Computed values

With r²SCAN, we obtain for a (112̄0)-oriented surface of HfGa (P6̄m2, hexagonal) (7.8 Å slab) (remark: doubtful: it includes the strain energy of another functional's geometry) a surface energy σ of 1.42 J/m2.

Calculations on the (11-20) surface of InGaAsBi (R3m) (8.8 Å film) with PET-OMAD-S (machine-learned potential) yield a surface energy σ of 0.41 J/m2.

With PBE, we obtain for a (112̄0)-oriented surface of MgZnO₂ (P3m1, trigonal) (6.6 Å slab) a surface energy σ of 1.10 J/m2.

Calculations on a (001)-oriented surface of FeSi-type MnSi (9.1 Å slab) with PET-OMat-S (machine-learned potential) yield a surface energy σ of 2.06 J/m2.

With PBEsol, we obtain for a (110)-oriented surface of B2 CoFe (9.9 Å slab) a surface energy σ of 2.66 J/m2.

Calculations on a (010)-oriented surface of Ge₅SSeTe₃ (Cm, monoclinic) (8.2 Å slab) with LDA (remark: doubtful: it includes the strain energy of another functional's geometry) yield a surface energy σ of 0.43 J/m2.

Calculations on a (112̄0)-oriented surface of TaNbC (P3m1, trigonal) (6.2 Å slab) with PBE (remark: doubtful: it includes the strain energy of another functional's geometry) yield a surface energy σ of 3.37 J/m2.

With RPBE, we obtain for a (100)-oriented surface of InGaN₂ (Pmn2₁, orthorhombic) (6.7 Å slab) (remark: doubtful: it includes the strain energy of another functional's geometry) a surface energy σ of 1.17 J/m2.

Calculations on a (010)-oriented surface of marcasite-type RuSb₂ (Pnnm, orthorhombic) (6.7 Å slab) with LDA (remark: doubtful: it includes the strain energy of another functional's geometry) yield a surface energy σ of 1.44 J/m2.

Calculations on a (112̄0)-oriented surface of Na₂MnN₂ (P3̄m1, trigonal) (8.9 Å slab) with r²SCAN (remark: doubtful: it includes the strain energy of another functional's geometry) yield a surface energy σ of 0.06 J/m2.

With PBEsol, we obtain for the (10-10) surface of wurtzite BeO (P63mc) (4.7 Å film) a surface energy σ of 1.19 J/m2.

Calculations on a (010)-oriented surface of monoclinic HfO₂ (5.1 Å slab) with PBEsol (remark: doubtful: it includes the strain energy of another functional's geometry) yield a surface energy σ of 2.74 J/m2.